First-principles data

Q: What does DFT-LDA give for rhombohedral CuInSn (space group R-3m, #166)?
A: The density of states N(E) averaged over approximately EF ± 0.4 eV is 0.376 states/eV per atom.

Experiment gives undoped ZnO (zinc blende, F-43m) a band gap of 3.27 eV.
Q: What does DFT (PBEsol) give for Ag substituting for Zn in ZnO (space group F-43m) (1 in 16) (remark: doubtful: the moment doesn't fit the electron count, so bands are partly filled on this k-mesh)?
A: The computed widest band gap in the vicinity of the Fermi level is 0.330 eV and the computed HOMO-LUMO gap is 0.000 eV.